{"formula": "Ru5NiAl6", "sg": "Cmmm", "xc": "r²SCAN", "a-axis length [Å]": 4.180, "length of lattice vector b [Å]": 12.54, "cell parameter along the c axis [Å]": 5.970, "mass per unit volume [g/cm^3]": 7.708, "nearest-neighbor distance averaged over all atoms [Å]": 2.552}
{"formula": "orthorhombic indium monosulfide (InS)", "sg": "Pnnm", "case": "[010]–[001] shear strain: +3%", "xc": "GLLB-SC", "orientationally averaged effective hole mass (harmonic average) [mₑ]": 0.606}
{"formula": "orthorhombic TiCoSi", "sg": "Pnma", "case": "-1.6% isotropic strain within the (001) plane", "xc": "SevenNet-l3i5 (machine-learned potential)", "average volume per atom [A^3/atom]": 12.8}
{"formula": "tetragonal Ca5CrNi2O8", "sg": "P4/mmm", "xc": "r²SCAN", "mass per unit volume [g/cm^3]": 4.247, "nearest-neighbor distance averaged over all atoms [Å]": 2.194, "a-axis length [Å]": 4.553, "cell parameter along the c axis [Å]": 9.387, "Ca-site bond length averaged over the 6 nearest neighbours [Å]": 2.325}
{"formula": "orthorhombic Mg2Co2CuO5", "sg": "Amm2", "xc": "PBEsol", "remark": "doubtful: it relaxed to a cell whose proportions differ from the given one's by over 8%", "average DOS within approximately ±0.2 eV of the Fermi level [states/eV per atom]": 0.654, "spin polarisation near the Fermi level [%]": -64.62, "largest local spin magnetic moment μ_spin [μB]": 1.543}
{"formula": "Li9BiSb2", "sg": "Immm", "case": "+0.75% biaxial strain in the (001) plane", "xc": "DD-r²SCANH", "remark": "doubtful: the step to a band edge, which was taken from another method's bands, may not hold here", "theoretical electronic band gap [eV]": 1.37}
{"formula": "cubic MgHf3N", "sg": "Pm-3m", "xc": "TPSS", "theoretical electronic band gap [eV]": 0.00}
{"formula": "Nb3Mo13", "sg": "Amm2", "xc": "MACE-MPA-0 (machine-learned potential)", "average volume per atom [A^3/atom]": 16.1}
{"formula": "trigonal CaAg2S2", "sg": "P-3m1", "xc": "HSE03", "absorption edge at α = 10 μm⁻¹ [eV]": 3.454, "optical reflectance for 589 nm light [%]": 21.16, "optical constant n at 589 nm": 2.682, "extinction coefficient κ (λ = 589 nm)": 0.222, "optical constant n at 193 nm": 2.195, "extinction coefficient κ (λ = 193 nm)": 1.722}
{"formula": "rorisite (CaFCl)", "case": "+2.4% isotropic strain within the (001) plane", "xc": "evGW@r²SCAN", "theoretical electronic band gap [eV]": 10.08}
{"formula": "orthorhombic Pb4SnSe2Te3", "sg": "Imm2", "case": "+1.5% isotropic strain within the (010) plane", "xc": "r²SCAN", "average volume per atom [A^3/atom]": 33.2}
{"formula": "BS", "sg": "Fmm2", "case": "on the lattice of BSe", "xc": "rev-vdW-DF2", "electron band mass [mₑ]": 0.44}
{"formula": "trigonal CaPbSeO6", "sg": "P312", "xc": "r²SCAN", "elastic stiffness constant C33 [GPa]": 112.5, "elastic stiffness constant C44 [GPa]": 41.45, "Poisson's ratio (Hill)": 0.299, "speed of sound (longitudinal, polycrystalline) [km/s]": 5.321, "polycrystalline transverse sound velocity [km/s]": 2.850, "elastic Debye temperature θD [K]": 400.4}
{"formula": "monoclinic LiAu5", "sg": "P2/m", "xc": "MACE-MPA-0 (machine-learned potential)", "average volume per atom [A^3/atom]": 17.4}
{"formula": "trigonal CaB2F8", "sg": "P-3m1", "case": "+0.8% isotropic strain within the (0001) plane", "xc": "r²SCAN+rVV10", "electron band mass [mₑ]": 0.81}
{"formula": "monoclinic Cs2Sn2STe2", "sg": "C2/m", "xc": "r²SCAN", "mass per unit volume [g/cm^3]": 4.493, "nearest-neighbor distance averaged over all atoms [Å]": 2.978, "a-axis length [Å]": 14.14, "length of lattice vector b [Å]": 6.107, "cell parameter along the c axis [Å]": 8.247, "lattice parameter β (conventional cell) [deg]": 124.9}